a-InGaZnO (In:Ga:Zn = 1:1:2), Zn atom (bonded to 4 O; 3.62 Å from the defect) at an O vacancy holding one H (charge +1; as H on metal; the missing O was bonded to 2 Ga and 1 Zn; nearest metals Ga at 1.8 Å, Ga at 2.1 Å, Ga at 3.2 Å, Zn at 3.4 Å and Zn at 3.4 Å); HSE06 on r2SCAN geometries (remark: such values missed their lab check; a learned potential made the glass; includes a lasting rearrangement of the glass); electric quadrupole interaction constant C_Q(⁶⁷Zn) -15.8 MHz
a-InGaZnO (In:Ga:Zn = 5:1:3), Zn atom (bonded to 5 O; 3.30 Å from the defect) at interstitial H (charge +1; as a hydroxyl; nearest metals Zn at 2.3 Å, In at 2.6 Å, In at 2.7 Å, In at 2.7 Å and Zn at 3.0 Å); HSE06 on r2SCAN geometries (remark: such values missed their lab check; a learned potential made the glass); electric quadrupole interaction constant C_Q(⁶⁷Zn) 16.8 MHz
a-InGaZnO (In:Ga:Zn = 1:1:4), Zn atom (bonded to 5 O; to 4 O without the defect; 2.05 Å from the defect) at an O vacancy holding one H (charge -1; as H on metal; the missing O was bonded to 1 Ga and 3 Zn; nearest metals Ga at 1.7 Å, Zn at 2.0 Å, Zn at 2.5 Å, Zn at 2.6 Å and Zn at 3.3 Å); LAK on r2SCAN geometries (remark: such values missed their lab check; a learned potential made the glass; it may ionize in a larger cell; metals trap two of the electrons, and in HSE06 such forms are almost never as stable as charge +1; includes a lasting rearrangement of the glass); electric quadrupole interaction constant C_Q(⁶⁷Zn) 17.0 MHz
amorphous Ga-Zn-O with Ga:Zn = 1:5, Zn atom (bonded to 4 O; 3.96 Å from the defect) at interstitial H (charge +1; as a hydroxyl; nearest metals Zn at 2.4 Å, Zn at 2.5 Å, Zn at 2.5 Å, Zn at 2.6 Å and Zn at 2.6 Å); r²SCAN (remark: such values missed their lab check; a learned potential made the glass); electric quadrupole interaction constant C_Q(⁶⁷Zn) 24.1 MHz; electric field gradient asymmetry parameter 0.39
amorphous In-Zn oxide (In:Zn = 1:5), Zn atom (bonded to 5 O; 2.50 Å from the defect) at interstitial H (charge -1; as a hydroxyl; nearest metals Zn at 2.4 Å, Zn at 2.5 Å, Zn at 2.5 Å, Zn at 2.5 Å and Zn at 2.6 Å); LAK on r2SCAN geometries (remark: such values missed their lab check; a learned potential made the glass; it may ionize in a larger cell; metals trap two of the electrons, and in HSE06 such forms are almost never as stable as charge +1); electric quadrupole interaction constant C_Q(⁶⁷Zn) 17.4 MHz
amorphous In-Zn-O with In:Zn = 5:1, Zn atom (bonded to 5 O; 2.40 Å from the defect) at an O vacancy holding two H (charge +2; as one H on metal and a hydroxyl; the missing O was bonded to 4 In and 1 Zn; nearest metals Zn at 2.0 Å, In at 2.3 Å, In at 2.6 Å, In at 2.7 Å and In at 2.8 Å); r²SCAN (remark: such values missed their lab check; a learned potential made the glass); electric quadrupole interaction constant C_Q(⁶⁷Zn) 22.3 MHz; electric field gradient asymmetry parameter 0.47
a-InGaZnO4 obtained at a quenching rate of 3 K ps⁻¹, Zn atom (bonded to 5 O; 3.89 Å from the defect) at an O vacancy (charge +2; the missing O was bonded to 2 In, 1 Ga and 1 Zn; nearest metals Zn at 2.0 Å, In at 2.4 Å, Ga at 2.6 Å, In at 2.8 Å and Zn at 3.2 Å); LAK on r2SCAN geometries (remark: such values missed their lab check; a learned potential made the glass); electric quadrupole interaction constant C_Q(⁶⁷Zn) -30.2 MHz
a-InGaZnO (In:Ga:Zn = 1:3:2), Zn atom (bonded to 4 O; 3.97 Å from the defect) at an O vacancy holding two H (charge +2; as one H on metal and a hydroxyl; the missing O was bonded to 1 Ga and 3 Zn; nearest metals Ga at 1.7 Å, Zn at 2.1 Å, Zn at 2.2 Å, Zn at 2.7 Å and Ga at 3.0 Å); HSE06 on r2SCAN geometries (remark: such values missed their lab check; a learned potential made the glass; includes a lasting rearrangement of the glass); electric quadrupole interaction constant C_Q(⁶⁷Zn) -28.2 MHz
amorphous In-Ga-Zn oxide (In:Ga:Zn = 3:1:2), Zn atom (bonded to 4 O at 1.90 to 1.94 Å), defect-free, quenched sample 5; r2SCAN with semicore states (remark: such values missed their lab check; a learned potential made the glass); electric quadrupole interaction constant C_Q(⁶⁷Zn) 13.9 MHz
amorphous In-Zn-O with In:Zn = 1:1, Zn atom (bonded to 4 O at 1.90 to 2.19 Å), quenched, defect-free, sample ID 2; HSE06 on r2SCAN geometries (remark: such values missed their lab check; a learned potential made the glass; the sign means little, as η is near 1); electric quadrupole interaction constant C_Q(⁶⁷Zn) 31.2 MHz
a-InGaZnO (In:Ga:Zn = 5:1:6), Zn atom (bonded to 4 O; 3.19 Å from the defect) (the lower in coupling of 2 such) at an O vacancy holding two H (charge 0; as two H on metals; the missing O was bonded to 2 In and 1 Ga; nearest metals Ga at 1.8 Å, In at 2.1 Å, Zn at 3.0 Å, In at 3.2 Å and Zn at 3.4 Å); LAK on r2SCAN geometries (remark: such values missed their lab check; a learned potential made the glass; includes a lasting rearrangement of the glass); electric quadrupole interaction constant C_Q(⁶⁷Zn) -23.3 MHz
amorphous In-Zn-O with In:Zn = 1:3, Zn atom (bonded to 4 O; 3.68 Å from the defect) at an O vacancy (charge +2; the missing O was bonded to 3 In and 1 Zn; nearest metals Zn at 1.7 Å, In at 2.6 Å, In at 2.7 Å, In at 2.8 Å and Zn at 3.2 Å); HSE06 on r2SCAN geometries (remark: such values missed their lab check; a learned potential made the glass; includes a lasting rearrangement of the glass); electric quadrupole interaction constant C_Q(⁶⁷Zn) 17.0 MHz
a-InGaZnO (In:Ga:Zn = 4:2:3), Zn atom (bonded to 5 O; 3.11 Å from the defect) at an O vacancy (charge 0; the missing O was bonded to 3 In and 1 Zn; nearest metals In at 1.7 Å, In at 2.1 Å, Zn at 2.4 Å, In at 2.7 Å and Zn at 3.1 Å); HSE06 on r2SCAN geometries (remark: such values missed their lab check; a learned potential made the glass; it may ionize in a larger cell); electric quadrupole interaction constant C_Q(⁶⁷Zn) -13.6 MHz
amorphous In-Ga-Zn oxide (In:Ga:Zn = 1:3:6), Zn atom (bonded to 4 O at 1.91 to 1.98 Å), defect-free, quenched sample 1; r2SCAN with semicore states (remark: such values missed their lab check; a learned potential made the glass); electric quadrupole interaction constant C_Q(⁶⁷Zn) -16.5 MHz
a-InGaZnO (In:Ga:Zn = 2:1:1), Zn atom (bonded to 4 O; 3.05 Å from the defect) (the lower in coupling of 2 such) at an O vacancy holding two H (charge 0; as two H on metals; the missing O was bonded to 2 Ga and 1 Zn; nearest metals Ga at 1.9 Å, Zn at 1.9 Å, Ga at 2.2 Å, Ga at 2.8 Å and In at 3.6 Å); LAK on r2SCAN geometries (remark: such values missed their lab check; a learned potential made the glass; includes a lasting rearrangement of the glass; the sign means little, as η is near 1); electric quadrupole interaction constant C_Q(⁶⁷Zn) -26.4 MHz
a-InGaZnO (In:Ga:Zn = 3:1:1), Zn atom (bonded to 4 O at 1.95 to 2.13 Å), quenched, defect-free, sample ID 1; r2SCAN with semicore states (remark: such values missed their lab check; a learned potential made the glass); electric quadrupole interaction constant C_Q(⁶⁷Zn) 27.4 MHz
amorphous Ga-Zn oxide (Ga:Zn = 1:1), Zn atom (bonded to 4 O; 2.64 Å from the defect) at interstitial H (charge +1; as a hydroxyl; nearest metals Ga at 2.2 Å, Zn at 2.4 Å, Zn at 2.5 Å, Zn at 2.6 Å and Ga at 2.7 Å); LAK on r2SCAN geometries (remark: such values missed their lab check; a learned potential made the glass); electric quadrupole interaction constant C_Q(⁶⁷Zn) -32.1 MHz
a-InGaZnO (In:Ga:Zn = 2:2:1), Zn atom (bonded to 4 O at 1.92 to 2.03 Å), quenched, defect-free, sample ID 8; LAK on r2SCAN geometries (remark: such values missed their lab check; a learned potential made the glass); electric quadrupole interaction constant C_Q(⁶⁷Zn) 16.2 MHz
amorphous In-Zn-O with In:Zn = 1:2, Zn atom (bonded to 4 O; 3.96 Å from the defect) at interstitial H (charge +1; as a hydroxyl; nearest metals Zn at 2.4 Å, Zn at 2.6 Å, Zn at 2.6 Å, In at 2.7 Å and Zn at 2.8 Å); LAK on r2SCAN geometries (remark: such values missed their lab check; a learned potential made the glass; the sign means little, as η is near 1); electric quadrupole interaction constant C_Q(⁶⁷Zn) 21.9 MHz
a-InGaZnO (In:Ga:Zn = 2:1:2), Zn atom (bonded to 4 O; 2.71 Å from the defect) at an O vacancy (charge +2; the missing O was bonded to 1 Ga and 3 Zn; nearest metals Ga at 2.1 Å, Zn at 2.2 Å, Zn at 2.3 Å, Zn at 2.7 Å and Zn at 3.2 Å); HSE06 on r2SCAN geometries (remark: such values missed their lab check; a learned potential made the glass; includes a lasting rearrangement of the glass); electric quadrupole interaction constant C_Q(⁶⁷Zn) -31.9 MHz
a-InGaZnO (In:Ga:Zn = 2:3:1), Zn atom (bonded to 4 O; 3.22 Å from the defect) at interstitial H (charge -1; as H on metal; nearest metals Zn at 1.6 Å, Ga at 2.6 Å, Ga at 2.7 Å, Ga at 3.1 Å and Ga at 3.1 Å); HSE06 on r2SCAN geometries (remark: such values missed their lab check; a learned potential made the glass; usually not the lowest form at this charge); electric quadrupole interaction constant C_Q(⁶⁷Zn) -18.7 MHz
amorphous In-Ga-Zn oxide (In:Ga:Zn = 1:2:1), Zn atom (bonded to 4 O; to 5 O without the defect; 2.43 Å from the defect) at interstitial H (charge +1; as a hydroxyl; nearest metals Zn at 2.4 Å, In at 2.6 Å, In at 2.6 Å, Ga at 2.9 Å and Ga at 3.0 Å); r²SCAN (remark: such values missed their lab check; a learned potential made the glass); electric quadrupole interaction constant C_Q(⁶⁷Zn) 36.1 MHz; electric field gradient asymmetry parameter 0.52
amorphous Ga-Zn-O with Ga:Zn = 1:2, Zn atom (bonded to 4 O; 3.32 Å from the defect) at an O vacancy holding one H (charge -1; as H on metal; the missing O was bonded to 4 Zn; nearest metals Zn at 1.6 Å, Zn at 1.8 Å, Zn at 1.9 Å, Zn at 2.1 Å and Zn at 2.9 Å); HSE06 on r2SCAN geometries (remark: such values missed their lab check; a learned potential made the glass; it may ionize in a larger cell; metals trap two of the electrons, and in HSE06 such forms are almost never as stable as charge +1; the sign means little, as η is near 1); electric quadrupole interaction constant C_Q(⁶⁷Zn) 31.7 MHz
a-InGaZnO (In:Ga:Zn = 10:1:1), Zn atom (bonded to 4 O; 3.51 Å from the defect) at an O vacancy holding one H (charge -1; as H on metal; the missing O was bonded to 4 In; nearest metals In at 2.2 Å, In at 2.4 Å, In at 2.5 Å, In at 2.6 Å and In at 2.6 Å); LAK on r2SCAN geometries (remark: such values missed their lab check; a learned potential made the glass; it may ionize in a larger cell; metals trap two of the electrons, and in HSE06 such forms are almost never as stable as charge +1); electric quadrupole interaction constant C_Q(⁶⁷Zn) -15.7 MHz